Relaxed structures from a DFT study of the C vacancy at the Lomer edge dislocation in C (Fd-3m)

They can include metastable forms and reference structures, such as a clean host or a free molecule. Learned potentials proposed many of the starting structures, and made any amorphous part.

The defect in the dipole's cell (C559), relaxed in r2SCAN:
559
Lattice="12.608 -12.6352 -1.2587 12.6073 12.6352 1.2585 0 0 10.0687" pbc="T T T"
C 12.606 -11.269 0
C 13.98 -10.376 0
C 11.468 -10.332 0
C 12.908 -7.664 -0.001
C 15.446 -7.685 0
C 7.973 -7.567 -0.002
C 10.434 -7.63 -0.001
C 11.685 -6.757 -0.001
C 14.19 -6.769 0
C 16.753 -6.78 0
C 6.719 -6.733 -0.002
C 9.221 -6.739 -0.001
C 5.478 -4.229 -0.003
C 7.961 -4.23 -0.002
C 10.398 -4.132 -0.001
C 12.866 -4.07 -0.001
C 15.413 -4.032 -0.001
C 18.019 -3.97 0
C 20.644 -3.971 0.001
C 6.72 -3.433 -0.002
C 4.307 -3.302 -0.003
C 9.133 -3.304 -0.002
C 11.557 -3.191 -0.001
C 14.064 -3.148 -0.001
C 16.65 -3.088 0
C 22.012 -3.088 0.001
C 19.332 -2.998 0
C 5.922 -0.846 -0.002
C 7.521 -0.848 -0.001
C 0.982 -0.465 0.002
C 3.499 -0.538 0
C 9.949 -0.548 -0.001
C 12.464 -0.474 -0.001
C 14.999 -0.425 -0.001
C 23.659 -0.418 0.003
C 17.607 -0.311 -0.001
C 21.052 -0.311 0
C 14.361 5.88 1.25
C 12.466 -12.156 1.259
C 14.065 -9.482 1.258
C 11.558 -9.44 1.258
C 12.866 -8.561 1.258
C 15.413 -8.598 1.258
C 10.398 -8.5 1.258
C 6.72 -5.899 1.256
C 9.221 -5.893 1.257
C 11.685 -5.874 1.258
C 14.19 -5.861 1.258
C 16.754 -5.851 1.259
C 19.331 -5.846 1.259
C 5.467 -5.065 1.256
C 7.973 -5.066 1.257
C 10.434 -5.002 1.257
C 12.908 -4.966 1.258
C 15.446 -4.944 1.258
C 18.036 -4.903 1.259
C 6.721 -2.624 1.257
C 4.376 -2.435 1.256
C 9.067 -2.438 1.257
C 11.467 -2.298 1.258
C 13.979 -2.254 1.258
C 16.583 -2.184 1.258
C 22.079 -2.184 1.26
C 19.332 -2.074 1.259
C 5.636 -1.673 1.257
C 7.807 -1.675 1.257
C 3.317 -1.427 1.257
C 10.13 -1.435 1.258
C 12.604 -1.361 1.258
C 15.14 -1.309 1.258
C 23.52 -1.305 1.261
C 17.775 -1.188 1.258
C 20.886 -1.188 1.259
C 5.17 1.193 1.258
C 8.276 1.187 1.259
C 2.534 1.316 1.258
C 10.911 1.308 1.258
C 13.445 1.36 1.258
C 15.92 1.435 1.257
C 22.737 1.438 1.259
C 18.243 1.676 1.257
C 20.415 1.676 1.258
C 6.719 2.075 1.259
C 3.976 2.189 1.258
C 9.466 2.182 1.26
C 12.071 2.253 1.258
C 14.582 2.299 1.257
C 16.982 2.439 1.256
C 21.674 2.441 1.258
C 19.328 2.626 1.257
C 5.427 4.907 1.259
C 8.017 4.905 1.26
C 10.605 4.946 1.26
C 13.142 4.97 1.255
C 15.612 5.006 1.253
C 18.073 5.068 1.256
C 6.723 5.849 1.26
C 9.3 5.853 1.26
C 11.862 5.866 1.257
C 16.825 5.896 1.254
C 15.65 8.506 1.255
C 10.641 8.603 1.261
C 13.185 8.572 1.264
C 11.987 9.492 1.261
C 14.494 9.452 1.258
C 12.606 -11.27 2.517
C 13.98 -10.376 2.517
C 11.468 -10.333 2.517
C 12.908 -7.664 2.517
C 15.446 -7.686 2.517
C 7.974 -7.567 2.516
C 10.434 -7.63 2.516
C 11.685 -6.757 2.516
C 14.19 -6.769 2.517
C 16.753 -6.78 2.517
C 6.72 -6.734 2.515
C 9.222 -6.739 2.516
C 5.48 -4.229 2.515
C 7.962 -4.23 2.515
C 10.398 -4.132 2.516
C 12.866 -4.07 2.516
C 15.413 -4.032 2.517
C 18.019 -3.97 2.518
C 20.646 -3.971 2.519
C 6.721 -3.432 2.515
C 4.309 -3.302 2.515
C 9.133 -3.304 2.516
C 11.558 -3.191 2.516
C 14.064 -3.148 2.516
C 16.65 -3.088 2.517
C 22.014 -3.089 2.52
C 19.333 -2.998 2.518
C 5.923 -0.846 2.515
C 7.522 -0.849 2.516
C 0.982 -0.466 2.516
C 3.5 -0.538 2.514
C 9.949 -0.548 2.516
C 12.464 -0.474 2.516
C 14.999 -0.425 2.516
C 23.662 -0.421 2.518
C 17.607 -0.311 2.516
C 21.053 -0.311 2.518
C 5.001 0.315 2.515
C 8.444 0.31 2.517
C 2.394 0.432 2.516
C 11.052 0.424 2.516
C 13.586 0.473 2.516
C 16.101 0.548 2.516
C 22.558 0.55 2.518
C 18.53 0.848 2.516
C 20.13 0.849 2.517
C 6.721 3 2.518
C 4.042 3.093 2.517
C 9.401 3.088 2.518
C 11.987 3.149 2.516
C 14.491 3.192 2.515
C 16.915 3.306 2.514
C 21.741 3.307 2.516
C 19.328 3.435 2.515
C 5.41 3.974 2.518
C 8.034 3.971 2.518
C 10.64 4.034 2.518
C 13.184 4.073 2.515
C 15.65 4.135 2.513
C 18.086 4.233 2.514
C 20.569 4.233 2.516
C 16.826 6.743 2.513
C 9.301 6.782 2.519
C 11.863 6.774 2.519
C 14.364 6.762 2.512
C 15.614 7.635 2.513
C 8.019 7.731 2.519
C 10.608 7.69 2.52
C 13.144 7.67 2.518
C 14.586 10.344 2.516
C 12.074 10.386 2.52
C 13.448 11.281 2.518
C 12.466 -12.156 3.776
C 14.065 -9.482 3.775
C 11.558 -9.441 3.775
C 12.866 -8.561 3.775
C 15.413 -8.598 3.775
C 10.398 -8.5 3.775
C 6.72 -5.899 3.774
C 9.222 -5.893 3.775
C 11.685 -5.874 3.775
C 14.19 -5.861 3.775
C 16.754 -5.851 3.776
C 19.332 -5.847 3.777
C 5.467 -5.065 3.773
C 7.974 -5.066 3.774
C 10.434 -5.002 3.775
C 12.908 -4.966 3.775
C 15.446 -4.945 3.775
C 18.037 -4.904 3.776
C 6.721 -2.624 3.774
C 4.376 -2.434 3.773
C 9.067 -2.438 3.775
C 11.468 -2.298 3.775
C 13.979 -2.254 3.775
C 16.584 -2.184 3.775
C 22.083 -2.186 3.779
C 19.334 -2.075 3.777
C 5.637 -1.673 3.774
C 7.807 -1.675 3.774
C 3.32 -1.424 3.771
C 10.13 -1.435 3.775
C 12.604 -1.361 3.775
C 15.14 -1.309 3.775
C 23.522 -1.306 3.779
C 17.775 -1.188 3.775
C 20.888 -1.19 3.777
C 5.168 1.192 3.775
C 8.276 1.187 3.775
C 2.534 1.315 3.775
C 10.911 1.308 3.775
C 13.446 1.36 3.774
C 15.92 1.434 3.774
C 22.738 1.437 3.776
C 18.243 1.675 3.774
C 20.415 1.676 3.775
C 6.719 2.075 3.776
C 3.975 2.188 3.775
C 9.467 2.182 3.775
C 12.071 2.253 3.774
C 14.582 2.298 3.773
C 16.983 2.438 3.773
C 21.675 2.44 3.775
C 19.329 2.626 3.774
C 5.428 4.907 3.776
C 8.017 4.905 3.777
C 10.607 4.947 3.778
C 13.143 4.969 3.776
C 15.615 5.004 3.772
C 18.074 5.068 3.773
C 6.723 5.849 3.777
C 9.301 5.853 3.778
C 11.865 5.866 3.782
C 14.364 5.878 3.773
C 16.826 5.896 3.772
C 15.653 8.506 3.772
C 10.644 8.602 3.78
C 13.19 8.571 3.772
C 11.991 9.489 3.78
C 14.497 9.452 3.773
C 12.606 -11.27 5.034
C 13.98 -10.376 5.034
C 11.468 -10.333 5.034
C 12.908 -7.664 5.034
C 15.446 -7.686 5.034
C 7.973 -7.567 5.033
C 10.434 -7.63 5.034
C 11.685 -6.757 5.034
C 14.19 -6.769 5.034
C 16.753 -6.78 5.034
C 6.72 -6.734 5.032
C 9.221 -6.74 5.033
C 5.479 -4.229 5.032
C 7.961 -4.23 5.033
C 10.398 -4.132 5.033
C 12.866 -4.07 5.034
C 15.413 -4.032 5.034
C 18.02 -3.97 5.035
C 20.649 -3.973 5.037
C 6.72 -3.432 5.033
C 4.308 -3.302 5.032
C 9.133 -3.304 5.033
C 11.557 -3.19 5.033
C 14.064 -3.148 5.034
C 16.65 -3.088 5.034
C 22.022 -3.092 5.039
C 19.334 -2.998 5.035
C 5.922 -0.846 5.033
C 7.521 -0.848 5.033
C 0.982 -0.466 5.035
C 3.497 -0.54 5.033
C 9.949 -0.548 5.033
C 12.464 -0.474 5.033
C 14.999 -0.425 5.033
C 23.662 -0.421 5.036
C 17.607 -0.311 5.033
C 21.054 -0.311 5.035
C 5 0.315 5.034
C 8.444 0.31 5.033
C 2.393 0.431 5.034
C 11.052 0.424 5.033
C 13.587 0.473 5.033
C 16.101 0.547 5.033
C 22.558 0.55 5.035
C 18.53 0.848 5.033
C 20.13 0.849 5.034
C 6.721 2.999 5.034
C 4.042 3.092 5.034
C 9.4 3.084 5.032
C 11.986 3.146 5.033
C 14.492 3.189 5.031
C 16.917 3.303 5.03
C 21.741 3.307 5.033
C 19.328 3.434 5.033
C 5.409 3.973 5.034
C 8.033 3.97 5.034
C 10.636 4.027 5.032
C 13.184 4.069 5.033
C 15.653 4.129 5.028
C 18.087 4.232 5.032
C 20.569 4.233 5.033
C 16.827 6.743 5.031
C 9.302 6.781 5.038
C 11.867 6.776 5.049
C 14.367 6.761 5.032
C 15.615 7.635 5.032
C 8.021 7.73 5.037
C 10.614 7.688 5.041
C 12.078 10.391 5.033
C 14.597 10.357 5.024
C 13.451 11.283 5.033
C 13.154 7.671 5.055
C 13.229 8.65 6.206
C 12.465 -12.156 6.294
C 14.064 -9.482 6.293
C 11.558 -9.441 6.293
C 12.866 -8.561 6.292
C 15.412 -8.598 6.293
C 10.398 -8.5 6.292
C 6.718 -5.899 6.291
C 9.221 -5.893 6.292
C 11.685 -5.874 6.292
C 14.19 -5.861 6.292
C 16.753 -5.851 6.293
C 19.33 -5.848 6.294
C 5.463 -5.064 6.29
C 7.972 -5.066 6.291
C 10.434 -5.002 6.292
C 12.907 -4.966 6.292
C 15.446 -4.945 6.292
C 18.036 -4.904 6.293
C 6.72 -2.624 6.291
C 4.373 -2.436 6.291
C 9.067 -2.438 6.292
C 11.467 -2.298 6.292
C 13.979 -2.254 6.292
C 16.584 -2.184 6.292
C 22.082 -2.185 6.295
C 19.334 -2.075 6.293
C 5.635 -1.674 6.291
C 7.807 -1.675 6.292
C 3.314 -1.429 6.292
C 10.129 -1.435 6.292
C 12.604 -1.361 6.292
C 15.14 -1.309 6.292
C 23.523 -1.307 6.294
C 17.775 -1.188 6.292
C 20.888 -1.189 6.293
C 5.168 1.192 6.292
C 8.276 1.187 6.292
C 2.534 1.315 6.293
C 10.911 1.307 6.292
C 13.446 1.359 6.291
C 15.92 1.434 6.291
C 22.738 1.437 6.293
C 18.243 1.675 6.291
C 20.415 1.676 6.292
C 6.719 2.075 6.293
C 3.975 2.188 6.293
C 9.467 2.181 6.292
C 12.071 2.252 6.292
C 14.582 2.297 6.291
C 16.983 2.438 6.29
C 21.675 2.441 6.292
C 19.328 2.626 6.291
C 5.427 4.907 6.293
C 8.015 4.903 6.293
C 10.598 4.93 6.289
C 13.141 4.961 6.292
C 15.619 4.994 6.283
C 18.074 5.068 6.29
C 6.722 5.848 6.294
C 9.298 5.849 6.294
C 11.861 5.855 6.302
C 14.359 5.874 6.288
C 16.824 5.895 6.289
C 15.65 8.507 6.287
C 10.659 8.594 6.301
C 12.006 9.479 6.312
C 14.499 9.458 6.285
C 7.973 -7.567 7.55
C 6.718 -6.733 7.549
C 5.476 -4.229 7.548
C 7.96 -4.23 7.55
C 6.718 -3.433 7.549
C 4.302 -3.304 7.547
C 5.921 -0.846 7.55
C 14.491 3.189 7.549
C 16.915 3.304 7.549
C 19.328 3.435 7.55
C 13.183 4.067 7.55
C 15.65 4.131 7.547
C 18.086 4.232 7.549
C 14.417 6.695 7.523
C 16.822 6.742 7.546
C 15.583 7.639 7.542
C 12.606 -11.269 7.552
C 13.98 -10.376 7.551
C 11.468 -10.333 7.551
C 12.908 -7.664 7.551
C 15.446 -7.686 7.551
C 10.434 -7.63 7.551
C 11.685 -6.757 7.551
C 14.19 -6.769 7.551
C 16.753 -6.78 7.551
C 9.221 -6.739 7.55
C 10.397 -4.132 7.55
C 12.866 -4.07 7.551
C 15.413 -4.032 7.551
C 18.019 -3.97 7.552
C 20.646 -3.972 7.552
C 9.133 -3.304 7.55
C 11.557 -3.19 7.55
C 14.064 -3.148 7.551
C 16.65 -3.088 7.551
C 22.017 -3.091 7.552
C 19.333 -2.998 7.552
C 7.521 -0.848 7.55
C 0.982 -0.466 7.552
C 3.496 -0.54 7.551
C 9.949 -0.548 7.551
C 12.464 -0.474 7.55
C 14.999 -0.425 7.55
C 23.661 -0.42 7.553
C 17.607 -0.311 7.551
C 21.053 -0.311 7.551
C 5 0.315 7.551
C 8.444 0.31 7.551
C 2.393 0.431 7.551
C 11.051 0.424 7.551
C 13.586 0.473 7.55
C 16.101 0.547 7.55
C 22.558 0.55 7.551
C 18.529 0.848 7.55
C 20.129 0.849 7.551
C 6.72 2.999 7.552
C 4.042 3.092 7.551
C 9.399 3.083 7.552
C 11.985 3.144 7.551
C 21.741 3.307 7.551
C 5.409 3.973 7.552
C 8.032 3.969 7.552
C 10.635 4.025 7.553
C 20.568 4.233 7.55
C 11.759 6.661 7.564
C 9.293 6.775 7.555
C 8.018 7.729 7.553
C 10.632 7.681 7.558
C 14.584 10.347 7.55
C 12.079 10.388 7.556
C 13.448 11.282 7.552
C 12.465 -12.155 8.811
C 14.064 -9.482 8.81
C 11.558 -9.441 8.81
C 12.866 -8.561 8.81
C 15.412 -8.598 8.81
C 10.398 -8.5 8.809
C 6.718 -5.899 8.808
C 9.221 -5.893 8.809
C 11.685 -5.874 8.809
C 14.19 -5.861 8.81
C 16.753 -5.851 8.81
C 19.331 -5.847 8.811
C 5.464 -5.065 8.807
C 7.973 -5.066 8.808
C 10.434 -5.002 8.809
C 12.907 -4.966 8.809
C 15.446 -4.945 8.81
C 18.036 -4.904 8.81
C 6.72 -2.624 8.808
C 4.373 -2.436 8.808
C 9.067 -2.438 8.809
C 11.467 -2.298 8.809
C 13.979 -2.254 8.809
C 16.583 -2.184 8.81
C 22.079 -2.184 8.811
C 19.332 -2.074 8.81
C 5.635 -1.674 8.808
C 7.807 -1.675 8.808
C 3.317 -1.424 8.812
C 10.129 -1.435 8.809
C 12.604 -1.361 8.809
C 15.14 -1.309 8.809
C 23.517 -1.3 8.815
C 17.775 -1.188 8.809
C 20.886 -1.189 8.81
C 5.168 1.192 8.81
C 8.276 1.186 8.81
C 2.534 1.315 8.81
C 10.91 1.307 8.81
C 13.445 1.36 8.809
C 15.92 1.434 8.809
C 22.738 1.438 8.81
C 18.243 1.676 8.809
C 20.415 1.676 8.809
C 6.719 2.075 8.81
C 3.975 2.188 8.81
C 9.466 2.181 8.811
C 12.071 2.252 8.81
C 14.582 2.298 8.808
C 16.982 2.439 8.808
C 21.675 2.441 8.809
C 19.328 2.626 8.809
C 5.426 4.907 8.81
C 8.014 4.903 8.812
C 10.594 4.927 8.821
C 13.137 4.963 8.807
C 15.612 5.001 8.805
C 18.072 5.069 8.807
C 6.721 5.848 8.811
C 9.296 5.848 8.814
C 11.852 5.85 8.811
C 14.344 5.887 8.792
C 16.821 5.897 8.805
C 15.639 8.505 8.805
C 10.65 8.599 8.812
C 11.992 9.495 8.813
C 14.487 9.456 8.812
C 13.194 8.668 8.912
C 13.142 7.675 10.049
C 5.001 0.315 10.068
C 8.444 0.31 10.068
C 2.394 0.432 10.069
C 11.052 0.424 10.068
C 13.586 0.473 10.068
C 16.1 0.547 10.067
C 22.557 0.552 10.07
C 18.529 0.849 10.068
C 20.129 0.849 10.068
C 6.72 2.999 10.069
C 4.042 3.093 10.069
C 9.398 3.083 10.072
C 11.985 3.146 10.069
C 14.491 3.191 10.067
C 16.915 3.306 10.066
C 21.741 3.307 10.068
C 19.327 3.435 10.067
C 5.409 3.974 10.069
C 8.032 3.969 10.07
C 10.633 4.025 10.074
C 13.183 4.07 10.066
C 15.648 4.134 10.065
C 18.085 4.233 10.066
C 20.568 4.233 10.067
C 16.823 6.744 10.064
C 9.299 6.781 10.07
C 11.861 6.775 10.062
C 14.359 6.767 10.055
C 15.61 7.636 10.061
C 8.019 7.73 10.07
C 10.609 7.689 10.069
C 12.067 10.399 10.079
C 14.592 10.356 10.075
C 13.448 11.285 10.072
